crystal  case  theory  remark  Bader charge of the attacked La [e]  Bader charge of the leaving O [e]
glassy LaAlO3  reaction La-O + HBr → La-Br + H-O of one molecule with one La-O bond, at one 2.79 Å bond picked for a low transition state, with the attacked La bonded to 6 O, and the leaving O to 4 La at angles of 87°, 127° and 130° to the bond, before the molecule comes  r2SCAN+rVV10  a learned potential made the glass  2.12  -1.36